Calculated properties

DD-PBE0 gives fluorine substituting for oxygen in amorphous InGaZnO<sub>4</sub> (at an O site originally bonded to Ga at 1.85 Å, Zn at 2.05 Å, In at 2.16 Å, In at 2.55 Å) (remark: a learned potential made the glass; not checked against measurements; one site in one model) a (-/+) charge transition level below the CBM of -0.32 eV.